DFT results

According to r²SCAN+rVV10, a surface Al atom (bonded to 4 O; 1.7 Å below the surface's top heavy atom; one of 7 alike) of hydroxylated α-Al2O3(0001), with 5.1 terminal OH and 5.1 bridging OH per nm² has a smallest bond length d(Al–O) of 1.70 Å and an Al-O bond length (max) of 1.85 Å.